Calculated properties

With DD-RSH-CAM, we obtain for the P_N defect in sinoite (Si2ON2) (remark: this charge state isn't settled) a shortest P–Si bond length, q = -3 of 2.09 angstrom and a P displacement from the ideal lattice site, charge state -3 of 2.28 angstrom.
Calculations on interstitial P in alpha-Si3N4 [P31c] with DD-RSH-CAM yield a shortest P–Si bond length, q = -5 of 2.19 angstrom.